Calculated properties

- cadmium sulphide (P6$_{3}$mc), prismatic SF lying in the (11$\bar{2}$0) plane, 1/2[1$\bar{1}$01] shift, periodic faults 29 Å apart: HSE06 on r2SCAN geometries (remark: not checked against measurements; a shift away from the gap comes only from the repetition) calculated narrowing of the energy gap E$_{g}$ 0.044 eV, ΔE$_{VBM}$ (E$_{VBM}$ minus that of the perfect crystal) 0.067 eV, conduction band minimum relative to that of the pristine bulk 0.023 eV
- amorphous In-Ga-Zn-O (In:Ga:Zn = 1:2:1), O atom (bonded to 2 Ga and 1 Zn; 3.22 Å from the defect) at an O vacancy (charge 0; the missing O was bonded to 1 Ga and 3 Zn; nearest metals Zn at 1.5 Å, Zn at 1.6 Å, Zn at 1.6 Å, Ga at 2.7 Å and In at 3.5 Å): LAK on r2SCAN geometries (remark: such values missed their lab check; a learned potential made the glass) nuclear quadrupole coupling constant C_Q of ¹⁷O 4.89 MHz
- amorphous In-Ga-Zn-O (In:Ga:Zn = 4:1:1), O atom (bonded to 2 In and 1 Ga at 1.85 to 2.05 Å), defect-free quenched configuration #2: LAK on r2SCAN geometries (remark: such values missed their lab check; a learned potential made the glass) nuclear quadrupole coupling constant C_Q of ¹⁷O 4.03 MHz
- hydroxylated bixbyite Y$_{2}$O$_{3}$(111) surface with a bridging OH density of 3.1 nm⁻², reaction OH* + MeSO3H → O3SMe* + H2O (surface group's replacement), surface cell area 1.94 nm²: RPBE//r2SCAN+rVV10 (remark: not checked against measurements; the product isn't quite the equation's) ΔE$_{rxn}$ from the separated reactants to the separated products -0.87 eV, energy of the adsorbed products relative to the separated reactants, before desorption -1.42 eV, ΔE$_{des}$ of the gaseous product 0.55 eV
- a-InGaO (In:Ga = 3:1), O atom (bonded to 3 In at 2.07 to 2.18 Å), defect-free quenched configuration #2: r2SCAN with semicore states (remark: such values missed their lab check; a learned potential made the glass) nuclear quadrupole coupling constant C_Q of ¹⁷O 2.79 MHz
- Mo (Im-3m), Mg migration by the vacancy mechanism, path: the lowest for long-range travel, on Mo's site, paired with a vacancy of Mo: PBEsol (remark: a rival form or path lies close; this method missed its lab check) energy barrier to migration with the cell volume changed hydrostatically by -1.5% 1.343 eV, energy barrier to migration with the cell volume changed hydrostatically by +1.5% 1.348 eV, minimum hopping barrier among orientations at ε$_{biaxial}$ = -2% in the (110) plane 1.243 eV, minimum hopping barrier among orientations at ε$_{biaxial}$ = +2% in the (110) plane 1.286 eV, E$_{m}$ under [100] uniaxial stress at -1% strain (most favourable orientation) 1.330 eV, E$_{m}$ under [100] uniaxial stress at +1% strain (most favourable orientation) 1.336 eV
- PH$_{3}$/α-quartz SiO$_{2}$(0001), geminal silanol density 9.7 nm⁻², associative (non-dissociative) adsorption at 0.70 nm⁻²: HSE06-D3//r2SCAN+rVV10 (remark: the same calculation in r2SCAN+rVV10 missed its lab check) binding energy to the surface (negative if bound) -0.26 eV
- amorphous InGaZnO4 (cooled at 3 K/ps), O atom (of a hydroxyl; neighbours Ga at 1.87 Å (which has 4 O), Zn at 2.00 Å (4 O); H at 0.989 Å; 0.99 Å from the defect) at interstitial H (charge +1; as a hydroxyl; nearest metals Ga at 2.3 Å, Zn at 2.4 Å, Zn at 2.5 Å, Ga at 2.6 Å and Zn at 3.2 Å): LAK on r2SCAN geometries (remark: such values missed their lab check; a learned potential made the glass) nuclear quadrupole coupling constant C_Q of ¹⁷O 6.12 MHz, asymmetry parameter η of the electric field gradient tensor 0.62
- β-Si$_{3}$N$_{4}$(0001) surface with 6.0 NH$_{2}$/nm² and 6.0 NH/nm², reaction N-H* + SiH2I2 → N-SiHI2* + H2 (first ligand exchange), 1.50 nm² surface cell: transition-state theory on HSE06-D3(BJ)//r2SCAN+rVV10 with a CCSD(T) cluster correction (remark: r2SCAN+rVV10 missed its lab check on barriers) log10 of the barrier-crossing rate in s⁻¹ per vacant site from the gas phase at 100 °C and 1 Torr -11.0, log10 of the barrier-crossing rate in s⁻¹ per vacant site from the gas phase at 200 °C and 1 Torr -8.7, log10 of the barrier-crossing rate in s⁻¹ per vacant site from the gas phase at 300 °C and 1 Torr -7.2, log10 of the barrier-crossing rate in s⁻¹ per vacant site from the gas phase at 400 °C and 1 Torr -6.1, decadic logarithm of the unimolecular rate constant (s⁻¹) for reaction of the adsorbed complex at 100 °C -6.8, decadic logarithm of the unimolecular rate constant (s⁻¹) for reaction of the adsorbed complex at 200 °C -2.6
- F-terminated Si(100)-(2×1) (one F per dimer atom), Cl atom (bonded to Si of the surface) of reacted ZrCl4 (split into Cl3FZr (with F from the slab, on F) and Cl (on Si)), adsorption density 0.85 nm⁻²: r2SCAN ΔSCF on r2SCAN+rVV10 geometries (remark: its lab check passed, but had no case like this; other products may be lower) binding energy E$_{b}$ of the chlorine 2p3/2 level with respect to the vacuum level of the surface without adsorbates (calibrated to one measured line) 205.09 eV
- Cl-terminated Ge(100)-(2×1) (one Cl per dimer atom), etch step (*Ge)2(*GeCl)GeCl + NH3(g) → (*Ge)2(*GeCl)Ge(NH2) + HCl(g) (NH3 replacing Cl), 1.28 nm² supercell: rev-vdW-DF2//r2SCAN+rVV10 (remark: not checked against measurements) reactant adsorption energy (negative if bound) -0.46 eV, ΔE (separated reactants → separated products) 0.58 eV, reaction energy before product desorption (relative to isolated reactants) 0.36 eV, E$_{des}$ of the gaseous product 0.22 eV
- cubic indium(III) oxide, missing indium atom (v$_{\mathrm{In}}$), charge +2, spin 3/2, on the In site with 6 O at a mean 2.19 Å, about C2 symmetry, nucleus: In with 6 O at 2.15 to 2.24 Å, 4.79 Å from the atom with the most spin: PBEsol on HSE06 geometries (remark: a lower, rearranged state exists; the state is in doubt; the ground state is unsure; not a gapped ground state in this method; the sign means little, as η is near 1) indium-115 quadrupole coupling constant eQV_zz/h -80.7 MHz
- 4H-silicon carbide, substitutional iron impurity at the silicon site (Fe$_{\mathrm{Si}}$), 4H polytype, hexagonal silicon site, q = -1, 5 unpaired spins: HSE06 Fe-C bond length (4 nearest C atoms) 1.99 Å, harmonic iron–carbon stretch constant for the 4 closest carbon atoms 9.2 eV/Å²
- bare TiSi$_{2}$ (C54) (001), MoCl5 adsorbed on a full inhibitor layer of trimethoxy(propyl)silane (bound by Si(nPr)(OMe)3 → SiC5H13O2* + CH3O*; 1.3 per nm²), less one molecule per cell,, 10 Pa gas pressure, 1.57 nm² cell: transition-state theory on r2SCAN+rVV10 (remark: not checked against measurements; the slab has a lower form; with estimated vibrations) log10 θ$_{eq}$ of the intact molecule at 400 °C, neglecting reactions 0.0
- a-Al$_{2}$O$_{3}$ (7.2 OH/nm²), inhibitor layer of iodoethane (bound by EtI + H* → C2H5* + HI), 1.11 nm² surface unit cell: HSE06-D3(BJ)//r2SCAN+rVV10 (remark: r2SCAN+rVV10 missed its lab check on layers' densities and losses; one patch of a glass that a learned potential made; the slab has a lower form) differential reaction energy per molecule between coverages of 0 and 0.9 nm⁻² 0.22 eV, differential reaction energy per molecule between coverages of 0.9 and 1.8 nm⁻² 0.33 eV, differential reaction energy per molecule between coverages of 1.8 and 2.7 nm⁻² 0.26 eV, differential reaction energy per molecule between coverages of 2.7 and 3.6 nm⁻² 0.32 eV
- decomposition of surface-bound CH$_{3}$CNHCH$_{2}$ to surface-bound CH$_{3}$CNHCH and hydrogen adatom on Ru(10$\bar{1}$5): rev-vdW-DF2 (remark: this method missed its lab check) transition-state energy relative to the adsorbed reactant 0.51 eV